Calculated properties

When orthorhombic RbCsO₂ in No. 20 is calculated with LDA, the relative permittivity εr (electronic contribution, averaged over directions) is 3.123 and the long-wavelength refractive index n∞ averaged over polarisation directions is 1.767.

We ran r2SCAN+D3(BJ) on orthorhombic Pd₃Rb₂Se₄ in No. 69 (remark: doubtful) and found that its relative permittivity εr (electronic contribution, averaged over directions) is 7.175 and its long-wavelength refractive index n∞ averaged over polarisation directions is 2.679.

We ran r2SCAN+D3(BJ)-ATM on orthorhombic RbH₂SeI in No. 51 and found that its relative permittivity εr (electronic contribution, averaged over directions) is 2.820 and its long-wavelength refractive index n∞ averaged over polarisation directions is 1.679.

We ran r²SCAN on monoclinic Ac₃K₂CsTe₆ in No. 12 and found that its relative permittivity εr (electronic contribution, averaged over directions) is 5.081 and its long-wavelength refractive index n∞ averaged over polarisation directions is 2.254.

We ran r²SCAN on monoclinic Ra₄S₃O in No. 12 and found that its relative permittivity εr (electronic contribution, averaged over directions) is 4.515 and its long-wavelength refractive index n∞ averaged over polarisation directions is 2.125.

We ran PBEsol+D3(BJ) on tetragonal SrHN in No. 107 and found that its relative permittivity εr (electronic contribution, averaged over directions) is 4.663, its long-wavelength refractive index n∞ averaged over polarisation directions is 2.159 and its birefringence Δn (ne − no) is -0.114.

When orthorhombic SnCa₂Se₂S in No. 44 (+0.75% biaxial strain in the (001) plane) is calculated with PBEsol (remark: doubtful), the relative permittivity εr (electronic contribution, averaged over directions) is 10.21 and the long-wavelength refractive index n∞ averaged over polarisation directions is 3.196.

We ran PBEsol on rhombohedral Zn₃HgCdS₅ in No. 160 (remark: doubtful) and found that its relative permittivity εr (electronic contribution, averaged over directions) is 6.977, its mean phonon thermal conductivity κph at a temperature of 300 K is 3.093 W/(m·K), its lattice thermal conductivity perpendicular to the c axis at room temperature is 4.101 W/(m·K), its κl,avg (300 K, no isotope scattering) is 3.208 W/(m·K) and its long-wavelength refractive index n∞ averaged over polarisation directions is 2.642.

When triclinic Rb₃CsH₄Se₄ in No. 1 is calculated with r²SCAN, the relative permittivity εr (electronic contribution, averaged over directions) is 2.855 and the long-wavelength refractive index n∞ averaged over polarisation directions is 1.690.

We ran r2SCAN+D3(BJ) on orthorhombic AgNa₂RbSO in No. 31 and found that its relative permittivity εr (electronic contribution, averaged over directions) is 3.414 and its long-wavelength refractive index n∞ averaged over polarisation directions is 1.848.

We ran r2SCAN+D3(BJ) on monoclinic B₂Al₂PAs₃ in No. 8 (remark: doubtful) and found that its relative permittivity εr (electronic contribution, averaged over directions) is 9.526 and its long-wavelength refractive index n∞ averaged over polarisation directions is 3.086.

We ran r2SCAN+D3(BJ)-ATM on Ca2InSbO6 in C2/m and found that its relative permittivity εr (electronic contribution, averaged over directions) is 3.868 and its long-wavelength refractive index n∞ averaged over polarisation directions is 1.967.